compound	space group	method	volume [Å³/atom]
Ca8Gd15AuO32	C2/m	DFT-r2SCAN	16
CaLuAlO4	Pnma	DFT-HSE06	14